First-principles data

unsupported 8-cation-layer ZrO2 (110) slab cleaved from the monoclinic P21/c phase, in-plane lattice constants optimized, areas taken before relaxation, unpassivated by r²SCAN on r²SCAN+rVV10 geometries (remark: not checked against measurements) -> surface energy (mean of both faces) 1.4 J m⁻², ΔE_tot w.r.t. the bulk P21/c phase 435.6 meV per cation, vacuum-level difference ΔE_vac between the two sides (absolute value) 0.00 eV
CH2C/γ-TiAl(110) (Al-terminated) by RPBE//rev-vdW-DF2 (remark: the same calculation in rev-vdW-DF2 missed its lab check) -> formation energy referenced to gas-phase CH4 and H2 2.71 eV
sapphire (Al2O3), substitutional Mg impurity at the Al site neighboring H in an interstitial position, charge +2, spin 1, about C1 symmetry, nucleus: O with 4 Al at 1.87 to 2.02 Å, 2.48 Å from the atom with the most spin by DD-PBE0 on HSE06 geometries -> ¹⁷O Fermi contact term -10.2 MHz, anisotropic ¹⁷O hyperfine coupling constant b (A∥ = a + 2b) -9.81 MHz, CQ(¹⁷O) -0.94 MHz, Voronoi spin population of the atom 0.108 electrons
InAl7N8 [Cm], La on Al's site, an ordered alloy, on the 2a site with 4 N neighbours at a mean 1.91 Å by DFT-r2SCAN -> Bader charge of the La atom in charge state +1 1.84 e, Bader charge of the La atom in charge state 0 1.81 e
Si(CH3)3(N(CH3)2) adsorbed on W(110) by rev-vdW-DF2 (remark: this method missed its lab check) -> surface binding energy of the adsorbate, Eb (negative if bound) -1.13 eV, formation energy ΔEf with respect to gaseous CH4, NH3, SiH4 and H2 1.08 eV
2H-MoTe2 [P63/mmc], C on Te's site by r²SCAN+rVV10 with HSE06 band edges -> (0/1-) defect level above the top of the valence band 0.97 eV, (0/1-) defect level below the bottom of the conduction band 0.22 eV
*CHCHCHCHC → *CCHCHCHC + *H over Ir(111) by optB88-vdW//rev-vdW-DF2 (remark: the same calculation in rev-vdW-DF2 missed its lab check) -> activation energy from the adsorbed reactant 0.55 eV
gas-phase reaction RhCp(CO)(PF3) → RhCp(PF3) + CO by PBE0-D3(BJ) (remark: not checked against measurements; a ground state's spin is unsure) -> bond dissociation enthalpy (BDE) at 298 K 248.8 kJ mol⁻¹, reaction entropy at 298 K and 1 bar 158 J/(mol K)
melt-quenched amorphous InGaZnO4 (quench rate 270 K/ps), O atom (bonded to 1 In and 3 Zn; 2.69 Å from the defect) at an O vacancy holding two H (charge +2; as one H on metal and a hydroxyl; the missing O was bonded to 1 In, 1 Ga and 2 Zn; nearest metals Ga at 1.8 Å, In at 2.1 Å, Zn at 2.4 Å, Zn at 2.5 Å and In at 3.5 Å) by LAK on r²SCAN geometries (remark: such values missed their lab check; a learned potential made the glass) -> ¹⁷O quadrupole coupling constant (C_Q) 1.51 MHz
hcp Ru [P63/mmc], Ta migration by the vacancy mechanism, path: the lowest for long-range travel, on Ru's site, paired with a vacancy of Ru by DFT-PBEsol (remark: a rival form or path lies close; this method missed its lab check) -> pressure derivative of the migration barrier, dE_m/dP 2.8 Å³, dE_m/dε for in-plane biaxial strain, (001) plane (ε > 0 in tension) -74 meV/%, minimum strain derivative of the migration barrier over orientations, uniaxial stress along [100] (tensile strain positive) -66 meV/%, upper limit over orientations of the slope of hopping barrier versus tensile strain, uniaxial loading along [100] 34 meV/%
bare β-Si3N4(0001), Cl atom (bonded to Si of the surface) of reacted HCl (split into Cl (on Si) and H (on N)), coverage 0.67 per nm² by PBEsol ΔSCF on r²SCAN+rVV10 geometries (remark: not checked against measurements; the surface is metastable, as it has a lower form; other products may be lower) -> Cl 2p3/2 core-level shift with respect to H-bound Cl in gaseous HCl -2.43 eV
free-standing (101) slab of tetragonal (P42/nmc) HfO2 with 6 cation layers, indexed on a 3.6 × 3.6 × 5.2 Å cell, 1×2 cell, bare, doped with 2 La for Hf and 1 O vacancy per 89 Å² cell, dopants in the second cation layer by r²SCAN+rVV10 (remark: not checked against measurements; the doped film is only metastable) -> average effective coordination number of La 7.85, mean La–ligand bond length 2.436 angstrom, average net Bader charge per La atom 2.15 e, smallest lanthanum–lanthanum spacing 7.12 angstrom, closest La-to-O-vacancy distance 4.11 angstrom, change in bond vectors far from the dopant atoms (mean) 0.03 angstrom
pair of neutral Cl and Ge atoms in vacuum, lowest electronic state obtained, classical binary collision, repulsive part of the potential only, energy in the centre-of-mass frame by scalar-relativistic ωB97M-V (remark: not checked against measurements) -> MTCS at 100 eV 3.53 Å², MTCS at 300 eV 2.03 Å², MTCS at 1000 eV 1.03 Å², MTCS at 3000 eV 0.495 Å²
m-HfO2, substitutional Rh impurity at the Hf site, spin magnetic moments of 1 and 0 μB in charge states -4 and -5, respectively by HISS (remark: one charge is never the lowest (negative U); such values missed their lab check) -> relaxation energy in charge state -4, from the equilibrium geometry of charge state -5 1.16 eV, dimensionless Huang–Rhys coupling constant S for the defect relaxing in charge state -4 from its charge -5 geometry 43, effective phonon frequency ħΩ for charge state -4 in the -4/-5 configuration coordinate diagram 22 meV, relaxation energy in charge state -5, from the equilibrium geometry of charge state -4 1.36 eV, dimensionless Huang–Rhys coupling constant S for the defect relaxing in charge state -5 from its charge -4 geometry 54, effective phonon frequency ħΩ for charge state -5 in the -4/-5 configuration coordinate diagram 21 meV
gas-phase reaction ZnEt2 → ZnHEt + C2H4 by transition-state theory on r²SCAN-D4//PBE0-D3(BJ) (remark: not checked against measurements) -> log10 of the high-pressure-limit rate constant in s⁻¹ at 200 °C -6.6, log10 of the high-pressure-limit rate constant in s⁻¹ at 300 °C -3.2, log10 of the high-pressure-limit rate constant in s⁻¹ at 400 °C -0.8
a-In-Zn-O (cation ratio In:Zn = 5:1), O atom (bonded to 3 In; 3.45 Å from the defect) at an O vacancy holding one H (charge +1; as H on metal; the missing O was bonded to 4 In; nearest metals In at 2.0 Å, In at 2.2 Å, In at 2.8 Å, In at 3.0 Å and In at 3.6 Å) by DFT-r2SCAN (remark: not checked against measurements; a learned potential made the glass; without the cell's charged background, about 0.2 eV higher per unit of positive charge; with the core hole its sign may differ) -> initial-state O 1s core-level binding energy shift relative to the O average in the defect-free film -0.04 eV, defect-induced initial-state shift in the O 1s binding energy of the same atom 0.08 eV
aqueous conversion of [La(OH)4(H2O)]⁻ (distorted trigonal bipyramidal, singlet) to [La(OH)4]⁻ (tetrahedral, singlet), reaction balanced with liquid water by r²SCAN-D4/SMD//B3LYP-D4 with no outer waters (remark: not checked against measurements) -> Gibbs energy change under standard-state conditions at 25 °C 1.3 kJ mol⁻¹
amorphous SiO2 with a surface OH density of 4.1 nm⁻², C atom (in C4H11O2Si; bonded to 3 H and O) of the adsorbed product of the step O-Si(nPr)(OMe)2* + H2O → O-Si(nPr)(OH)(OMe)* + MeOH (earlier: Si(nPr)(OMe)3 binds at O-H and loses OMe as MeOH), coverage 0.69 × 10¹⁴ cm⁻² by r²SCAN ΔSCF on r²SCAN+rVV10 geometries (remark: not checked against measurements; one small patch, and a learned potential made the glass; the surface is metastable, as it has a lower form; the product may have lower forms) -> core-level C 1s binding-energy shift (relative to C bonded to 3 H and O in gaseous Si(nPr)(OMe)3) -0.22 eV, initial-state part of the C 1s shift (relative to C bonded to 3 H and O in gaseous Si(nPr)(OMe)3) 0.28 eV, final-state (screening) part of the C 1s shift (relative to C bonded to 3 H and O in gaseous Si(nPr)(OMe)3) -0.50 eV
coherent, periodic (111) multilayer of perovskite-phase SrTiO3 and CaTiO3, alternating 1 and 3 cation planes, zero stress, space group P21 by r²SCAN+rVV10 (remark: not checked against measurements) -> Ca effective coordination number 8, maximum displacement of calcium atoms from their ideal sites 0.22 angstrom, average length of the bonds to titanium 1.952 angstrom, shortest Ti–ligand distance 1.918 angstrom, Ti effective coordination number 6, maximum displacement of titanium atoms from their ideal sites 0.06 angstrom
SiI3/ScSi(010) (Sc/Si-terminated, axis convention c < a < b) by rev-vdW-DF2 (remark: the program warned about an electronic state; some starts fell apart, so it may be short-lived) -> minimum bond length from adsorbed-species iodine to surface scandium 2.91 angstrom, minimum bond length from adsorbed-species silicon to surface scandium 2.69 angstrom, longest I-Si bond length in the adsorbate 2.81 angstrom
O at the coincidence interface of Ir(111) with bcc Ta(110), one solute atom per 0.77 nm², matched at 6:5 surface cells, rotated by 19.5°, Ta strained by 0.8% and -1.3% by DFT-r2SCAN (remark: not checked against measurements; an idealized interface, with no sites tried inside the Ta) -> E_seg,min (from a bulk Ir substitutional site, negative if bound) -5.54 eV
gas-phase reaction GaMe2Cl + HF → GaMe2F + HCl by ωB97M(2)//PBE0-D3(BJ) (remark: not checked against measurements; the saddle lies below the separated products; the reactants first form a complex; the barrier from the reactants' complex may be much higher) -> single-step enthalpy barrier at 298 K from separated reactants -3.4 kJ mol⁻¹
a-Ga-Zn-O (cation ratio Ga:Zn = 2:1), O atom (bonded to 2 Ga and 1 Zn; 3.89 Å from the defect) at interstitial H (charge -1; as a hydroxyl; nearest metals Zn at 2.6 Å, Zn at 2.6 Å, Zn at 2.6 Å, Zn at 2.7 Å and Zn at 2.7 Å) by HSE06 on r²SCAN geometries (remark: such values missed their lab check; a learned potential made the glass; metals trap two of the electrons, and in HSE06 such forms are almost never as stable as charge +1; includes a lasting rearrangement of the glass) -> ¹⁷O quadrupole coupling constant (C_Q) -5.14 MHz
zinc-blende GaAs [F-43m], O on As's site, charge +1, no free-carrier scattering, 1e20 defects/cm³ by r²SCAN + T-matrix and Boltzmann transport (remark: this method missed its lab check on dopants that give free carriers; the defect's scattering is probably a little low) -> LTC at 300 K with the defect modelled solely by changes in interatomic force constants 20.5 W m-1 K-1